mBEEF run on KHS (potassium bisulfide) (R3m, no. 160), (11-20) face, slab thickness = 7.4 Å finished: computed energy band gap = 3.54 eV
vdW-DF run on NaHfZr2O6 (Cm, no. 8) finished: electronic density of states near the Fermi level (within about 0.4 eV) = 0.328 states/eV per atom
HSEsol run on MgTiCuIn, film, in (110) orientation,, thickness of about 11 Å, with substitution of the outermost In by Al finished: magnetic moment per atom = 0.31 μ_B/atom
r2SCAN run on Zr4Co7Ge3Si3 (R3m, no. 160), neutral Co-on-Zr antisite defect (CoZr) (13-fold site), calculated in a cell of 34 atoms finished: mean radial displacement of the defect's first coordination shell (positive outward) = -0.046 Å, maximum atomic displacement in the host lattice = 0.158 Å
HSE06 run on Sc2Hf3N4 (P-3m1, no. 164) (remark: doubtful: it includes the strain energy of another functional's geometry) finished: heat of formation = -1.79 eV/atom
PBEsol+DMFT run on TaCo7 (Fm-3m), neutral Ta vacancy, 32-atom cell finished: largest local d moment surviving at long times in the paramagnet = 0.840 Bohr magnetons, maximum instantaneous local moment of a d shell = 1.653 Bohr magnetons
PBEsol run on ScAu2Si(001) surface (Cmcm, no. 63), slab thickness = 10.4 Å finished: surface energy σ = 1.69 J m-2
r2SCAN-L run on Hf6GaSb2(10-10) surface (P-62m, no. 189), slab thickness = 19.4 Å finished: electronic density of states near the Fermi level (within about 0.2 eV) = 0.708 states/eV per atom
HISS run on full-Heusler Ba2AuSb(110) surface, slab thickness = 14.3 Å finished: ionization potential = 3.35 eV
PBEsol run on Ge7SSe2Te4 (Cm, no. 8), Bi on the Te site (BiTe) (site 2 of 4), site fraction 1/12 (remark: doubtful: it relaxed to a cell whose proportions differ from the given one's by over 8%) finished: ΔE_sub = 1.12 eV
PBEsol run on Ti8Ir2Ga(110) surface (C2/m, no. 12), slab thickness = 8.2 Å finished: electronic density of states near the Fermi level (within about 0.2 eV) = 1.165 states/eV per atom
HSE06 run on La2AuIn8 (P4/mmm, no. 123) finished: electronic density of states near the Fermi level (within about 0.4 eV) = 0.358 states/eV per atom
r2SCAN+D3(BJ) run on ZrSnSe4 (Cmc21, no. 36), freestanding sheet, 1-layer finished: heat of formation = -0.88 eV/atom
r2SCAN+D4 run on Sr2Au4Ga3Al (P-4m2, no. 115), neutral native Ga interstitial (Ga(i)), vs. pure elements, 30 atoms/cell (remark: doubtful: it includes the strain energy of another functional's geometry) finished: E_form = 1.27 eV
SCAN+rVV10 run on MgZn2SSe2 (Imm2, no. 44), As on the Se site (AsSe) (next to 4 Zn), site fraction 1/10 (remark: doubtful: it includes the strain energy of another functional's geometry) finished: ΔE_sub = 2.36 eV
PBEsol run on SrRuGe3 (P63/mmc, no. 194) (remark: doubtful) finished: electronic density of states near the Fermi level (within about 0.2 eV) = 0.359 states/eV per atom
r2SCAN run on Tl2MnSiSe4 (I-42m, no. 121) (remark: not the ground state) finished: a-axis lattice constant = 8.114 Å, c lattice constant = 6.516 Å
r2SCAN run on PbSnSeTe (Pmm2) finished: a-axis lattice constant = 4.413 Å, lattice parameter b = 6.323 Å, c lattice constant = 8.995 Å, density ρ = 7.045 g/cm3, mean distance to the closest neighbouring atom = 3.018 Å, average nearest-neighbor distance around Se (CN = 6) = 3.106 Å
PBEsol run on TaWMo4(100) surface (Cmmm, no. 65), slab thickness = 8.9 Å finished: work function Φ = 4.72 eV
SCAN0 run on SrRuP2O8 (C2/m), As substituting for P, 1 in 6 finished: computed electronic gap between occupied and empty levels = 3.293 eV, net spin magnetic moment per cell = 6 Bohr magnetons, maximum site-projected spin moment = 1.613 Bohr magnetons
r2SCAN run on Fe4CoGa(110) surface (P4/mmm, no. 123), slab thickness = 8.1 Å finished: magnetic moment per atom = 2.09 μ_B/atom
MACE-MPA-0 (machine-learned potential) run on Sc3Zr (Pmmn, no. 59) finished: heat of formation = -0.01 eV/atom
HSE06 run on Ir4Cu(101) surface (I4/m, no. 87), slab thickness = 6.4 Å finished: computed energy band gap = 0.00 eV
r2SCAN run on RhCo2Pt (I-4m2, no. 119) finished: heat of formation = -0.07 eV/atom
r2SCAN run on Ba2RuO2Se2(010) surface (C2/m, no. 12), slab thickness = 6.0 Å finished: magnetic moment per atom = 0.19 μ_B/atom
HISS run on MgHfCuZn(110) surface (F-43m, no. 216), slab thickness = 4.5 Å finished: electronic density of states near the Fermi level (within about 0.2 eV) = 0.434 states/eV per atom
PBEsol run on NaCl-type ytterbium monophosphide, neutral P-site vacancy (VP), calculated in a cell of 32 atoms finished: electronic density of states near the Fermi level (within about 0.4 eV) = 5.520 states/eV per atom
HSE06 run on C15 GdNi2, La on the Gd site (LaGd), site fraction 1/8 finished: ΔE_sub = 0.22 eV
r2SCAN run on AgCu2BiF8 (I422, no. 97), neutral Ag-on-Cu antisite defect (AgCu), calculated in a cell of 24 atoms finished: computed widest DOS gap near the Fermi level EF = 2.078 eV
PBEsol run on Mn2GaGe (I4mm), (110) surface, 7.7 Å film (remark: doubtful) finished: electronic density of states near the Fermi level (within about 0.2 eV) = 0.554 states/eV per atom, spin polarization P close to the Fermi level = 19.82 %, maximum site-projected spin moment = 0.882 Bohr magnetons
r2SCAN run on Cu2C3S3 (P-1), Si substituting for C (site 3 of 3), 1 in 12 finished: ΔE_sub = 1.18 eV
HSE06 run on La4PdAg3 (Pmm2, no. 25), neutral La-site vacancy (VLa) (next to 6 Ag and 1 Pd), vs. pure elements, 32 atoms/cell (remark: doubtful: it includes the strain energy of another functional's geometry) finished: E_form = 2.06 eV